First-principles data

monoclinic NiAuO₂(NO₃) (C2) by r²SCAN+rVV10 => density ρ 5.91 g cm⁻³, decomposition energy ΔE_d (compound minus competing phases) 82 meV/atom, E_coh 3.93 eV per atom, Fermi-level density of states 0.09 per eV per atom
hexagonal ScWP₂ (P6₃mc) by r²SCAN+rVV10 => density ρ 7.35 g cm⁻³, decomposition energy ΔE_d (compound minus competing phases) 137 meV/atom, E_coh 5.86 eV per atom, Fermi-level density of states 0.04 per eV per atom
monoclinic ZnPdScF₇ (P2₁/c) by r²SCAN => density ρ 4.50 g cm⁻³, decomposition energy ΔE_d (compound minus competing phases) 32 meV/atom, E_coh 4.45 eV per atom
Sr7LaTi2V6O24 (R-3m) by r²SCAN => density ρ 5.53 g cm⁻³, decomposition energy ΔE_d (compound minus competing phases) 3 meV/atom, E_coh 6.23 eV per atom, Fermi-level density of states 0.33 per eV per atom
La3O4 (R-3m) by r²SCAN => density ρ 5.68 g cm⁻³, decomposition energy ΔE_d (compound minus competing phases) 71 meV/atom, E_coh 6.74 eV per atom
tetragonal Nb₂MoO₇ (I4mm) by r²SCAN+rVV10 => density ρ 5.03 g cm⁻³, decomposition energy ΔE_d (compound minus competing phases) 175 meV/atom, E_coh 6.47 eV per atom
TlBiTe2 (R-3m) by r²SCAN => density ρ 7.74 g cm⁻³, decomposition energy ΔE_d (compound minus competing phases) 53 meV/atom, E_coh 2.53 eV per atom, Fermi-level density of states 0.05 per eV per atom; vs lab value: TlBiTe2 (rhombohedral, R-3m): density 8.06 g/cm³ (experimental density)
Sc4N (P2/m) by r²SCAN => density ρ 3.26 g cm⁻³, decomposition energy ΔE_d (compound minus competing phases) 73 meV/atom, E_coh 4.99 eV per atom, Fermi-level density of states 0.45 per eV per atom
MgGe2Bi2 (Pm) by r²SCAN+rVV10 => density ρ 7.02 g cm⁻³, decomposition energy ΔE_d (compound minus competing phases) 65 meV/atom, E_coh 3.05 eV per atom, Fermi-level density of states 0.08 per eV per atom
monoclinic Sc₂Ge₂Te₅ (C2/m) by r²SCAN+rVV10 => density ρ 5.57 g cm⁻³, decomposition energy ΔE_d (compound minus competing phases) 50 meV/atom, E_coh 4.01 eV per atom
tetragonal Ag₂SiO₃(O₂) (I4₁/a) by r²SCAN => density ρ 5.13 g cm⁻³, decomposition energy ΔE_d (compound minus competing phases) 84 meV/atom, E_coh 4.21 eV per atom
tetragonal Mn₃Pd (P-4m2) by r²SCAN => density ρ 7.61 g cm⁻³, E_coh 3.71 eV per atom, Fermi-level density of states 0.584 per eV per atom
orthorhombic TlFeO(CO₃) (Pnma) by r²SCAN+U => density ρ 6.07 g cm⁻³, decomposition energy ΔE_d (compound minus competing phases) 31 meV/atom
monoclinic Zn₂ScSbN₄ (Pm) by r²SCAN+rVV10 => density ρ 6.23 g cm⁻³, E_coh 4.15 eV per atom
In3Ga2Sb5 (Cmc21) by r²SCAN+rVV10 => density ρ 5.67 g cm⁻³, decomposition energy ΔE_d (compound minus competing phases) 15 meV/atom, E_coh 2.99 eV per atom
monoclinic Cs₂BiCu₃F₁₁ (Cm) by r²SCAN+U => density ρ 4.97 g cm⁻³